First-principles data

Crystal, Space group, Case, Method, Remark, Result
Li2CaSiO4, #121, "neutral Ca antisite on the Li site, 32-atom cell", GGA-PBEsol, -, net spin moment of the cell 0.925 μB; largest spin moment on one atom 0.166 μB
β-BiI, C2/m, "Se substituting for I (site 2 of 2), 1 in 12", LDA, doubtful, net spin moment of the cell 0.000 μB; largest spin moment on one atom 0.000 μB
ordered Sc0.5Al0.5N, #8, "Fe on the Al site, under +1.5% of biaxial strain in the (10-10) plane ({211} on the underlying cubic axes), 1 in 9", GGA-PBE, -, net spin moment of the cell 5 μB; largest spin moment on one atom 3.835 μB
ordered Ga0.75Al0.25P0.25As0.75, #38, "neutral As interstitial, 32-atom cell", LDA, doubtful, net spin moment of the cell 0.333 μB; largest spin moment on one atom 0.096 μB
ordered W0.5Mo0.5Se1.75Te0.25, #6, "neutral Mo antisite on the Se site (site 2 of 7), 24-atom cell", rev-vdW-DF2, -, net spin moment of the cell 1.996 μB; largest spin moment on one atom 1.441 μB
scheelite-type CaSeO4, -, "neutral vacant Ca site, 24-atom cell", r²SCAN, -, net spin moment of the cell 2 μB; largest spin moment on one atom 0.285 μB
TaVO5, #11, "N on the O site (next to 1 V), 5% N", r2SCAN+D3(BJ)-ATM, -, net spin moment of the cell 1 μB; largest spin moment on one atom 0.509 μB
MgZn5S3Se3, P3m1, "In substituting for Zn (site 1 of 5), 1 in 15", LDA, "doubtful: the moment doesn't fit the electron count, so bands are partly filled on this k-mesh", net spin moment of the cell 0.871 μB; largest spin moment on one atom 0.231 μB
fluorite-type SrCl2, #225, "Se on the Cl site, 12.5% Se", GGA-PBE, -, net spin moment of the cell 1 μB; largest spin moment on one atom 0.456 μB
PdSeO4, #15, "Ag on the Pd site, 25% Ag", GGA-PBEsol, -, net spin moment of the cell 1 μB; largest spin moment on one atom 0.375 μB
TaNbCo4, F-43m, "neutral Ta-on-Co antisite, 24-atom cell", GGA-PBE, doubtful, net spin moment of the cell 0.029 μB
wolframite-type InTaO4, -, "neutral vacant In site, 24-atom cell", r²SCAN, -, net spin moment of the cell 3 μB; largest spin moment on one atom 0.643 μB
hexagonal InN, -, "neutral N interstitial, 36-atom cell", PBEsol+D3, "doubtful: the moment doesn't fit the electron count, so bands are partly filled on this k-mesh", net spin moment of the cell 1.518 μB; largest spin moment on one atom 0.571 μB
Ga2AlAs3, #1, "neutral vacant Ga site (site 4 of 4), 24-atom cell", PBE+D3, doubtful, net spin moment of the cell 0.204 μB; largest spin moment on one atom 0.086 μB
KAuCl4, #14, "Pt on the Au site (site 2 of 2), 1 in 4", LAK, -, net spin moment of the cell 1 μB; largest spin moment on one atom 0.633 μB
trigonal Cs3Sb2Br9, -, "Mg on the Sb site, 25% Mg", PBE+D3(BJ), doubtful, net spin moment of the cell 0.264 μB; largest spin moment on one atom 0.023 μB